Simulation summary

Compound	Space group	Method	Remark	Energy relative to the Fd-3m ordering [meV atom⁻¹]
TiW	P42/mmc	AM05	doubtful: it includes the strain energy of another functional's geometry	4.372